GGA-PBEsol predicts that randomly distributed Si_Ni substitutional defects in orthorhombic NiSi in Pnma (3.1 defects per 100 lattice sites, i.e. 6% of the Ni sublattice) (remark: a cell changed shape, which a film might not allow) has a density of states at the Fermi level of 0.33 states/(eV atom).

r²SCAN predicts that an isolated [21̄1̄0] wire in vacuum, 1.23 nm in diameter, of hexagonal Os in P6₃/mmc (23 atoms/cell) (remark: magnetic here, unlike the bulk, perhaps spuriously; functionals differ widely on its moments; its moments gain little, and may vanish with more k-points) has a density of states at the Fermi level of 0.923 states/(eV atom).